Calculated properties

Calculations on HfTe [I41md] with DFT-PBEsol yield an ω_max(Γ) of the simulation cell of 199.6 cm-1. Calculations on SrCaSF2 [I4mm] (1 + 1 superlattice) with SevenNet-l3i5+D3(BJ) (machine-learned potential) yield an ω_max(Γ) of the simulation cell of 354.9 cm-1. With r2SCAN+D3(BJ)-ATM, we obtain for LuYLaF3Br6 [Cm] an ω_max(Γ) of the simulation cell of 499.2 cm-1 and an alloy formation enthalpy from the C2/m parent compounds YLu2F3Br6 and La2YF3Br6 of 1.318 meV per atom. With SevenNet-l3i5 (machine-learned potential), we obtain for CuPdRbCsCl6 [I-4m2] an ω_max(Γ) of the simulation cell of 362.4 cm-1. With DFT-PBEsol, we obtain for SbTeS [P-1] an ω_max(Γ) of the simulation cell of 317.4 cm-1. Calculations on ZrO2 [C2/m] with rigid-ion Morse (force field) yield an ω_max(Γ) of the simulation cell of 997.5 cm-1. Calculations on PtTi2Si2 [C2/m] with PET-MAD-S 1.6 (machine-learned potential) yield an ω_max(Γ) of the simulation cell of 498.8 cm-1. With MACE-MPA-0 (machine-learned potential), we obtain for Cd2MgSeTe2 [P3m1] an ω_max(Γ) of the simulation cell of 236.6 cm-1. Calculations on AlGa4PN3Sb [Cm] with DFT (r2SCAN) yield an ω_max(Γ) of the simulation cell of 619.7 cm-1. With SevenNet-l3i5 (machine-learned potential), we obtain for SnRh2Cr [I4/mmm] (+2% uniaxial strain along [110], other dimensions held) an ω_max(Γ) of the simulation cell of 216.2 cm-1, an E_strained − E_unstrained of 4.063 meV per atom and a σ (uniaxial, tension positive) of 4.084 GPa. With DFT (r2SCAN), we obtain for InKRb2IBr3 [Pm] an ω_max(Γ) of the simulation cell of 125.5 cm-1 and an alloy formation enthalpy from the P2/m parent compounds Rb2KInBr4 and Rb2KInI4 of 7.593 meV per atom. Calculations on AuPt4 [C2/m] with PET-OMat-S (machine-learned potential) yield an ω_max(Γ) of the simulation cell of 177.5 cm-1. Calculations on CdMnFr2BrCl5 [Cm] with hybrid DFT (HSE06) yield an ω_max(Γ) of the simulation cell of 247.2 cm-1, a maximum site-projected spin moment of 4.619 μB and an alloy formation enthalpy from the Amm2 parent compounds Fr2Mn2BrCl5 and Fr2Cd2BrCl5 of 0.601 meV per atom. With DFT-PBEsol, we obtain for Sn2SeS3 [C2] an ω_max(Γ) of the simulation cell of 340.9 cm-1 and an alloy formation enthalpy from the I-42d parent compounds SnSe2 and SnS2 of 1.167 meV per atom. With DFT (r2SCAN), we obtain for BiPb2Au2Sb [P-4m2] an ω_max(Γ) of the simulation cell of 108.8 cm-1 and an alloy formation enthalpy from the F-43m parent compounds AuPbSb and AuPbBi of 0.202 meV per atom. With hybrid DFT (HSE06), we obtain for Ga2CuLiSeS3 [P1] an ω_max(Γ) of the simulation cell of 389.7 cm-1 and an alloy formation enthalpy from the I-4 parent compounds LiCuGa2Se4 and LiCuGa2S4 of 4.293 meV per atom. With SevenNet-0 (machine-learned potential), we obtain for ordered GeAs0.5P0.5 [I41md] an ω_max(Γ) of the simulation cell of 301.7 cm-1 and an alloy formation enthalpy from the I4mm parent compounds GeP and GeAs of 6.270 meV per atom. With rVV10, we obtain for Rh3P3ICl5 [P31m] an ω_max(Γ) of the simulation cell of 557.9 cm-1 and an alloy formation enthalpy from the P3m1 parent compounds RhPCl2 and RhPI2 of 4.752 meV per atom. Calculations on MnZn3Te4 [P-42m] (+0.8% biaxial strain in the (110) plane) with DFT-PBEsol yield an ω_max(Γ) of the simulation cell of 209.3 cm-1, a maximum site-projected spin moment of 4.215 μB, an E_strained − E_unstrained of 0.942 meV per atom and a half-trace of the in-plane stress tensor (compression negative) of 0.665 GPa. Calculations on L10 PdMn [P4/mmm] (-2.25% uniaxial strain along [110]) with PET-OMat-S (machine-learned potential) (remark: doubtful: it relaxed to a cell whose proportions differ from the given one's by over 8%) yield an ω_max(Γ) of the simulation cell of 204.1 cm-1, an E_strained − E_unstrained of -0.373 meV per atom and a σ (uniaxial, tension positive) of 0.561 GPa. Calculations on ZnHg3S4 [Amm2] with DFT-PBEsol yield an ω_max(Γ) of the simulation cell of 310.5 cm-1 and an alloy formation enthalpy from the P42/mnm parent compounds ZnS and HgS of 21.12 meV per atom. Calculations on Hg3Cd3Se2Te4 [C222] with DFT (r2SCAN) yield an ω_max(Γ) of the simulation cell of 170.6 cm-1 and an alloy formation enthalpy from the I-4m2 parent compounds Hg3SeTe2 and Cd3SeTe2 of 4.502 meV per atom. Calculations on ordered K1.5Rb0.5PdO2 [Cm] with SevenNet-l3i5+D3(BJ) (machine-learned potential) yield an ω_max(Γ) of the simulation cell of 491.6 cm-1 and an alloy formation enthalpy from the Immm parent compounds Rb2PdO2 and K2PdO2 of 5.197 meV per atom. With PET-OMat-S+D3(BJ) (machine-learned potential), we obtain for ordered AlSI0.5Br0.5 [P1] an ω_max(Γ) of the simulation cell of 480.5 cm-1. With HISS, we obtain for ordered Al0.5In0.5O [I4mm] an ω_max(Γ) of the simulation cell of 732.7 cm-1 and an alloy formation enthalpy from the I4/mmm parent compounds InO and AlO of -23.47 meV per atom. Calculations on Ba3SrC8 [C2] with DFT (r2SCAN) yield an ω_max(Γ) of the simulation cell of 1903 cm-1 and an alloy formation enthalpy from the C2/c parent compounds BaC2 and SrC2 of 4.054 meV per atom. With PET-OMat-S (machine-learned potential), we obtain for Sn3Ge3S2Te4 [Cm] (remark: doubtful: the cells may differ in a second way, such as a distortion that only some of them made, so their differences needn't come from the stated change) an ω_max(Γ) of the simulation cell of 204.9 cm-1. With PET-OMat-S (machine-learned potential), we obtain for ordered Mg0.25Zn0.75Te [P-43m] an ω_max(Γ) of the simulation cell of 263.7 cm-1. Calculations on RuFeCaBa3O9 [P3m1] with MACE-MPA-0 (machine-learned potential) yield an ω_max(Γ) of the simulation cell of 694.5 cm-1 and an alloy formation enthalpy from the P-3m1 parent compounds Ba3CaRu2O9 and Ba3CaFe2O9 of -38.49 meV per atom. Calculations on BaCa5HfO8 [Immm] with hybrid DFT (HSE06) yield an ω_max(Γ) of the simulation cell of 612.4 cm-1 and an alloy formation enthalpy from the Fm-3m parent compounds Ba6HfO8 and Ca6HfO8 of 58.42 meV per atom. With MACE-MPA-0+D3(BJ) (machine-learned potential), we obtain for TaTlSrBaO6 [F-43m] an ω_max(Γ) of the simulation cell of 780.2 cm-1. With PET-OMAD-S (machine-learned potential), we obtain for ordered In0.25Ga0.75As [Amm2] an ω_max(Γ) of the simulation cell of 262.1 cm-1 and an alloy formation enthalpy from the P42/mnm parent compounds InAs and GaAs of 15.70 meV per atom.